DFT results

formula & space group & case & method & remark & result & measured \\
\hline
substrate-free ZrO$_2$ film with a thickness of 6 cation layers, cut parallel to the (001) plane of the polar Pca21 crystal & - & c as polar axis, positive polar surface functionalized with NH$_2$⁻ and negative one with H⁺, areal density 1 per 27 Å² each & HSE06 on r2SCAN+rVV10 geometries & this method missed its lab check; sensitive to the arrangement of H; the k-mesh can miss a band edge & ionisation energy (from the bulk band edge, polarization's positive face) 6.18 eV; ionisation energy (from the bulk band edge, polarization's negative face) 7.52 eV & - \\
cubic nickel disilicide (NiSi$_2$) & Fm$\bar{3}$m, no. 225 & (210) surface, outer planes as cut: Ni/Si2/Ni/Si2 at depths of 0.0/0.6/1.2/1.8 Å & rev-vdW-DF2 & not checked against measurements & work function 4.67 eV & NiSi2 (Fm-3m): work function = 5.03 eV \\
tetragonal (P42/nmc) HfO$_2$ doped with 12.5 at.% Te (cation basis) & - & fully relaxed, single Hf$_{28}$Te$_4$O$_{64}$ SQS & r2SCAN & not checked against measurements; the tetragonal cell is distorted, and is tetragonal only on average & calculated band gap (counting any defect levels) 3.98 eV & - \\
amorphous oxide with a metal composition of In:Ga:Zn = 2:2:1 & - & O atom (bonded to 1 In, 1 Ga and 2 Zn; 3.45 Å from the defect) at interstitial H (charge -1; as a hydroxyl; nearest metals Zn at 2.3 Å, Ga at 2.4 Å, Ga at 2.4 Å, In at 2.8 Å and In at 2.9 Å) & HSE06 on r2SCAN geometries & such values missed their lab check; a learned potential made the glass; it may ionize in a larger cell; metals trap two of the electrons, and in HSE06 such forms are almost never as stable as charge +1 & quadrupole coupling C_Q of ¹⁷O 1.74 MHz & - \\